Task: estimate the DFT (r2SCAN) result for the (11-20) surface of B4PAsSb2 (R3m) (7.0 Å film).
Answer: surface energy 1.22 J/m²

Task: estimate the DFT (r2SCAN) result for P substituting for Si in hexagonal WSi2 (P6222) (1 in 18).
Answer: lattice constant a 4.576 Å, lattice constant c 6.630 Å, mean distance from the doped site to its 10 nearest neighbours 2.618 Å and change in volume per atom 0.190 %

Q: What does BLYP give for Pb replacing In in hexagonal Ag5In (P-62m, #189) (1 of 6 replaced) (remark: doubtful: it includes the strain energy of another functional's geometry)?
A: The substitution energy is 0.46 eV.

Task: estimate the hybrid DFT (HSE06) result for monoclinic Ti4CuSi4 (C2/m, #12) (remark: doubtful: it includes the strain energy of another functional's geometry).
Answer: energy of formation -0.73 eV per atom